Computed values

tetragonal ZrIrPtZn (I-4m2, No. 119) | BEEF-vdW | DOS near EF (about ±0.2 eV) 0.329 states/eV per atom | avg. Fermi velocity vF 6.933 10⁵ m/s
hexagonal W2N (P63/mmc, No. 194) | OFR2 | DOS near EF (about ±0.2 eV) 0.617 states/eV per atom
tetragonal Co2NbSi2 (I4/mmm, No. 139), in the Co2HfSi2 lattice | vdW-DF3-opt2 | DOS near EF (about ±0.2 eV) 0.711 states/eV per atom
MoTiSiGe3 (C2), -0.75% biaxial strain in the (010) plane | PBEsol | DOS near EF (about ±0.2 eV) 0.469 states/eV per atom | E_strained − E_unstrained 1.943 meV/atom | average in-plane stress (tensile positive) -2.831 GPa
trigonal CoPdNi4 (P3m1, No. 156), under uniaxial strain of +2.4% in the [11-20] direction | SCAN+rVV10 | DOS near EF (about ±0.2 eV) 1.090 states/eV per atom | spin polarisation of the electronic states near the Fermi level -71.62 % | largest local spin magnetic moment μ_spin 1.996 μ_B
monoclinic ordered Si0.5Ge0.125Sn0.375 (P2, No. 3), under uniaxial strain of +2.4% in the [001] direction | PBEsol | DOS near EF (about ±0.2 eV) 0.046 states/eV per atom | E_strained − E_unstrained 3.420 meV/atom | tension-positive uniaxial stress 1.843 GPa
Zr2RuRh (Fm-3m) | SCAN | DOS near EF (about ±0.2 eV) 0.732 states/eV per atom | avg. Fermi velocity vF 4.036 10⁵ m/s
tetragonal BaMgGe (P4/nmm, No. 129) | HSE06 | DOS near EF (about ±0.2 eV) 0.074 states/eV per atom
Ca4La4IrRu (I4/mmm) | r2SCAN+SOC | DOS near EF (about ±0.2 eV) 0.816 states/eV per atom
tetragonal TiPtPd2 (P4/mmm, No. 123), in the HfPtPd2 lattice | PBEsol (remark: doubtful: the average over energy may be far from the value at the Fermi level itself, and can even change the other way) | DOS near EF (about ±0.2 eV) 0.497 states/eV per atom | avg. Fermi velocity vF 2.119 10⁵ m/s
tetragonal ScZrN2 (P4/mmm, No. 123), -1.5% uniaxial deformation along [110], cell otherwise fixed | PBEsol | DOS near EF (about ±0.2 eV) 0.214 states/eV per atom | avg. Fermi velocity vF 8.961 10⁵ m/s | E_strained − E_unstrained 4.451 meV/atom | tension-positive uniaxial stress -8.517 GPa
half-Heusler MgAuSn | LDA (VWN) | DOS near EF (about ±0.2 eV) 0.347 states/eV per atom | avg. Fermi velocity vF 9.840 10⁵ m/s
trigonal Sc3Sb2S (P-3m1, No. 164) | PBEsol | DOS near EF (about ±0.2 eV) 0.349 states/eV per atom | shear modulus (VRH average) 45.83 GPa | Young's modulus (Voigt–Reuss–Hill average) 115.7 GPa | c11 131.3 GPa | c12 43.29 GPa | c13 63.78 GPa
SrYAl4 (I-4m2) | HISS | DOS near EF (about ±0.2 eV) 0.513 states/eV per atom
rhombohedral Cu3Mn (R-3m, No. 166) | r2SCAN (remark: not the ground state) | DOS near EF (about ±0.2 eV) 0.435 states/eV per atom | avg. Fermi velocity vF 5.041 10⁵ m/s | spin polarisation of the electronic states near the Fermi level -34.61 % | largest local spin magnetic moment μ_spin 3.909 μ_B
LaY2NC2 (P-3m1) | r2SCAN | DOS near EF (about ±0.2 eV) 1.049 states/eV per atom
Hf3Te2 (I4/mmm), +4.5% uniaxial strain along [100], other dimensions held | r2SCAN+D3(BJ) | DOS near EF (about ±0.2 eV) 0.462 states/eV per atom | E_strained − E_unstrained 21.68 meV/atom | tension-positive uniaxial stress 6.266 GPa
La2Au (R-3m) | r2SCAN | DOS near EF (about ±0.2 eV) 1.558 states/eV per atom | avg. Fermi velocity vF 2.589 10⁵ m/s | direction-averaged Drude plasma frequency 3.487 eV | ωp (basal plane) 3.606 eV | Drude plasma frequency for light polarized along c 3.237 eV | ρ0λ averaged over transport directions 13.41 10⁻¹⁶ Ω m²
tetragonal Nb2TaMo3 (P4mm, No. 99) | HSEsol | DOS near EF (about ±0.2 eV) 0.500 states/eV per atom
tetragonal Cu2Al (I4/mmm, No. 139), in the Au2Al lattice | r2SCAN+rVV10 | DOS near EF (about ±0.2 eV) 0.298 states/eV per atom | avg. Fermi velocity vF 10.10 10⁵ m/s
tetragonal Ga2Al (P4/mmm, No. 123) | AM05 (remark: doubtful) | DOS near EF (about ±0.2 eV) 0.411 states/eV per atom
L12 TiAl3 (Pm-3m), -0.5% uniaxial strain along [110] | PBEsol | DOS near EF (about ±0.2 eV) 0.591 states/eV per atom | avg. Fermi velocity vF 5.202 10⁵ m/s | E_strained − E_unstrained 0.288 meV/atom | tension-positive uniaxial stress -0.994 GPa
tetragonal Zr2RuIn (P4/mmm, No. 123) | LDA | DOS near EF (about ±0.2 eV) 0.881 states/eV per atom | avg. Fermi velocity vF 2.728 10⁵ m/s
Ga3AlPBi3 (Pmm2), on the lattice of Ga3AlPSb3 | LDA | DOS near EF (about ±0.2 eV) 0.058 states/eV per atom